[r²SCAN+rVV10] (101)-oriented alpha-cristobalite SiO2 with 4.9 Q3 Si-OH surface sites per nm², band of the symmetric C-H stretch of CH3 bonded to N (6 modes per cell) at the reacting site after the step O-H* + Mo(NMe2)4 → O-Mo(NMe2)3* + HNMe2, computational cell 1.6 nm² in area (remark: such values missed their lab check in r2SCAN+rVV10; the product may have lower forms): ω_harm (intensity-weighted mean) = 2958 cm-1, fundamental frequency in the Morse oscillator model = 2822 cm-1, harmonic band position after H → D exchange = 2124 cm-1